[r2SCAN + spin-orbit coupling] MgN2Zr [Pnma], positive charge carriers (holes): thermopower S with 1e+18 carriers/cm³ at 300 K = 450 uV/K, thermopower S with 1e+19 carriers/cm³ at 300 K = 257 uV/K, thermopower S with 1e+20 carriers/cm³ at 300 K = 96 uV/K, thermopower S with 1e+21 carriers/cm³ at 300 K = 30 uV/K
[HSE06 + spin-orbit coupling] Mg3MoO6 [R3], positive charge carriers (holes): thermopower S with 1e+18 carriers/cm³ at 300 K = 680 uV/K, thermopower S with 1e+19 carriers/cm³ at 300 K = 483 uV/K, thermopower S with 1e+20 carriers/cm³ at 300 K = 294 uV/K, thermopower S with 1e+21 carriers/cm³ at 300 K = 144 uV/K
[HSE06 + spin-orbit coupling] beta-LiO2Rh, positive charge carriers (holes): thermopower S with 1e+18 carriers/cm³ at 300 K = 791 uV/K, thermopower S with 1e+19 carriers/cm³ at 300 K = 593 uV/K, thermopower S with 1e+20 carriers/cm³ at 300 K = 395 uV/K, thermopower S with 1e+21 carriers/cm³ at 300 K = 205 uV/K
[r2SCAN + spin-orbit coupling] ordered ZnSe0.5S0.5 [P-4m2], free carriers (electrons): thermopower S with 1e+18 carriers/cm³ at 300 K = -264 uV/K, thermopower S with 1e+19 carriers/cm³ at 300 K = -101 uV/K, thermopower S with 1e+20 carriers/cm³ at 300 K = -27 uV/K
[HSE06 + spin-orbit coupling] F4HKOTe [P21], free carriers (electrons): thermopower S with 1e+18 carriers/cm³ at 300 K = -559 uV/K, thermopower S with 1e+19 carriers/cm³ at 300 K = -362 uV/K, thermopower S with 1e+20 carriers/cm³ at 300 K = -176 uV/K, thermopower S with 1e+21 carriers/cm³ at 300 K = -56 uV/K
[r2SCAN + spin-orbit coupling] Ba3Cl2In2O5 [I4/mmm], free carriers (electrons): thermopower S with 1e+18 carriers/cm³ at 300 K = -365 uV/K, thermopower S with 1e+19 carriers/cm³ at 300 K = -180 uV/K, thermopower S with 1e+20 carriers/cm³ at 300 K = -57 uV/K
[r2SCAN + spin-orbit coupling] C8H10K2N2Zn [C2/c], positive charge carriers (holes): thermopower S with 1e+18 carriers/cm³ at 300 K = 674 uV/K, thermopower S with 1e+19 carriers/cm³ at 300 K = 475 uV/K, thermopower S with 1e+20 carriers/cm³ at 300 K = 276 uV/K, thermopower S with 1e+21 carriers/cm³ at 300 K = 68 uV/K
[r2SCAN + spin-orbit coupling] O7S3Si2Y4 [I41/amd], positive charge carriers (holes) (remark: The holes are so heavy that they may hop rather than move in bands, which the calculation assumes): thermopower S with 1e+18 carriers/cm³ at 300 K = 656 uV/K, thermopower S with 1e+19 carriers/cm³ at 300 K = 458 uV/K, thermopower S with 1e+20 carriers/cm³ at 300 K = 266 uV/K, thermopower S with 1e+21 carriers/cm³ at 300 K = 90 uV/K
[r2SCAN + spin-orbit coupling] CdGeSr [Pnma], positive charge carriers (holes) (remark: The undoped crystal's own electrons and holes change the coefficient by 10 μV/K or more up to 10²⁰ per cm³ at 300 K, up to 10²⁰ at 600 K and up to 10²¹ at 900 K, and the second set's often at heavier doping and lower temperature too. Those values, of which some even have their sign reversed, hang on the overlap, and on giving electrons and holes the same relaxation time. r2SCAN can close a real gap. HSE06 gives these bands no gap): thermopower S with 1e+18 carriers/cm³ at 300 K = -24 uV/K, thermopower S with 1e+19 carriers/cm³ at 300 K = -23 uV/K, thermopower S with 1e+20 carriers/cm³ at 300 K = -5 uV/K, thermopower S with 1e+21 carriers/cm³ at 300 K = 19 uV/K
[r2SCAN + spin-orbit coupling] Al2Ba3P4 [C2/c], free carriers (electrons): thermopower S with 1e+18 carriers/cm³ at 300 K = -556 uV/K, thermopower S with 1e+19 carriers/cm³ at 300 K = -359 uV/K, thermopower S with 1e+20 carriers/cm³ at 300 K = -173 uV/K, thermopower S with 1e+21 carriers/cm³ at 300 K = -55 uV/K
[r2SCAN + spin-orbit coupling] hexagonal GePd2 [P-62m], positive charge carriers (holes) (remark: The undoped crystal's own electrons and holes change the coefficient by 10 μV/K or more up to 10²¹ per cm³ at 300 K, up to 10²¹ at 600 K and up to 10²¹ at 900 K, and the second set's often at heavier doping and lower temperature too. Those values hang on the overlap, and on giving electrons and holes the same relaxation time. HSE06 gives these bands no gap): thermopower S with 1e+18 carriers/cm³ at 300 K = 3 uV/K, thermopower S with 1e+19 carriers/cm³ at 300 K = 3 uV/K, thermopower S with 1e+20 carriers/cm³ at 300 K = 3 uV/K, thermopower S with 1e+21 carriers/cm³ at 300 K = 3 uV/K
[r2SCAN + spin-orbit coupling] Ag3LaSe3 [R-3], free carriers (electrons): thermopower S with 1e+18 carriers/cm³ at 300 K = -293 uV/K, thermopower S with 1e+19 carriers/cm³ at 300 K = -122 uV/K, thermopower S with 1e+20 carriers/cm³ at 300 K = -34 uV/K
[HSE06 + spin-orbit coupling] BaZrO3 (barium zirconium oxide) [I4/mcm], free carriers (electrons): thermopower S with 1e+18 carriers/cm³ at 300 K = -517 uV/K, thermopower S with 1e+19 carriers/cm³ at 300 K = -323 uV/K, thermopower S with 1e+20 carriers/cm³ at 300 K = -153 uV/K, thermopower S with 1e+21 carriers/cm³ at 300 K = -47 uV/K
[r2SCAN + spin-orbit coupling] FePSe [P21/c], electrons (remark: The undoped crystal's own electrons and holes change the coefficient by 10 μV/K or more up to 10¹⁹ per cm³ at 900 K, and the second set's often at heavier doping and lower temperature too. Those values hang on the gap, and on giving electrons and holes the same relaxation time. r2SCAN usually makes a gap too narrow): thermopower S with 1e+18 carriers/cm³ at 300 K = -767 uV/K, thermopower S with 1e+19 carriers/cm³ at 300 K = -569 uV/K, thermopower S with 1e+20 carriers/cm³ at 300 K = -372 uV/K, thermopower S with 1e+21 carriers/cm³ at 300 K = -188 uV/K
[r2SCAN + spin-orbit coupling] InPSSe3 [P1], free carriers (electrons): thermopower S with 1e+18 carriers/cm³ at 300 K = -483 uV/K, thermopower S with 1e+19 carriers/cm³ at 300 K = -288 uV/K, thermopower S with 1e+20 carriers/cm³ at 300 K = -116 uV/K, thermopower S with 1e+21 carriers/cm³ at 300 K = -41 uV/K
[r2SCAN + spin-orbit coupling] BS3Tl [P21/c], positive charge carriers (holes): thermopower S with 1e+18 carriers/cm³ at 300 K = 561 uV/K, thermopower S with 1e+19 carriers/cm³ at 300 K = 364 uV/K, thermopower S with 1e+20 carriers/cm³ at 300 K = 177 uV/K, thermopower S with 1e+21 carriers/cm³ at 300 K = 49 uV/K